Crystal & Functional & Remark & Result \\
\hline
elementary step *AlI → *Al + *I on Mo(321) & rev-vdW-DF2 & - & length of the breaking Al-I bond in the transition state 3.33 Å; magnitude of the imaginary vibrational wavenumber at the saddle point, slab kept rigid 27 1/cm; q_ads(TS), net Bader charge 0.11 e; zero-point energy correction to the forward activation energy 0.00 eV \\
decomposition of chemisorbed or physisorbed AlFI3 to surface-bound AlFI2 and I on Al/Rh-terminated RhAl(110) & rev-vdW-DF2 & the barrier may be too low, as DFT didn't follow the whole path & length of the breaking Al-I bond in the transition state 3.99 Å; magnitude of the imaginary vibrational wavenumber at the saddle point, slab kept rigid 7 1/cm; q_ads(TS), net Bader charge -0.38 e; zero-point energy correction to the forward activation energy -0.01 eV \\
the reaction Al(CH3O)I2* → Al(CH3O)I* + I* on Al-terminated Al3Ta(110) & rev-vdW-DF2 & - & length of the breaking Al-I bond in the transition state 5.00 Å; magnitude of the imaginary vibrational wavenumber at the saddle point, slab kept rigid 17 1/cm; q_ads(TS), net Bader charge -1.06 e; zero-point energy correction to the forward activation energy -0.01 eV \\
decomposition of chemisorbed or physisorbed AlCl2I to surface-bound AlCl2 and I on Al/Sc-terminated Al3Sc(111) & rev-vdW-DF2 & - & length of the breaking Al-I bond in the transition state 3.48 Å; magnitude of the imaginary vibrational wavenumber at the saddle point, slab kept rigid 61 1/cm; q_ads(TS), net Bader charge -1.21 e; zero-point energy correction to the forward activation energy -0.01 eV \\
the reaction Al(CH3CH(CH2)CH3)I* → Al(CH3CH(CH2)CH3)* + I* on Al-terminated θ-CuAl2(001) & rev-vdW-DF2 & - & length of the breaking Al-I bond in the transition state 3.60 Å; magnitude of the imaginary vibrational wavenumber at the saddle point, slab kept rigid 18 1/cm; zero-point energy correction to the forward activation energy -0.02 eV \\
decomposition of chemisorbed or physisorbed AlH2I to surface-bound AlH2 and I on Al/Ni-terminated NiAl(110) & rev-vdW-DF2 & - & length of the breaking Al-I bond in the transition state 2.96 Å; magnitude of the imaginary vibrational wavenumber at the saddle point, slab kept rigid 24 1/cm; q_ads(TS), net Bader charge 0.12 e; zero-point energy correction to the forward activation energy -0.03 eV \\
I transfer from adsorbed Al(N(CH3)2)3I to the Al-terminated Al3Ti(110) surface to leave adsorbed Al(N(CH3)2)3 & rev-vdW-DF2 & - & length of the breaking Al-I bond in the transition state 3.52 Å; magnitude of the imaginary vibrational wavenumber at the saddle point, slab kept rigid 33 1/cm; q_ads(TS), net Bader charge -1.17 e; zero-point energy correction to the forward activation energy -0.04 eV \\
AlBrI3(ads) → AlBrI2(ads) + I(ads) on Al-terminated γ-TiAl(110) & rev-vdW-DF2 & - & length of the breaking Al-I bond in the transition state 3.27 Å; magnitude of the imaginary vibrational wavenumber at the saddle point, slab kept rigid 37 1/cm; q_ads(TS), net Bader charge -1.87 e; zero-point energy correction to the forward activation energy 0.00 eV \\
decomposition of chemisorbed or physisorbed AlClI to surface-bound AlCl and I on Al/Ir-terminated IrAl(110) & rev-vdW-DF2 & DFT didn't follow the whole path & length of the breaking Al-I bond in the transition state 2.91 Å; magnitude of the imaginary vibrational wavenumber at the saddle point, slab kept rigid 26 1/cm; q_ads(TS), net Bader charge 0.76 e; zero-point energy correction to the forward activation energy 0.00 eV \\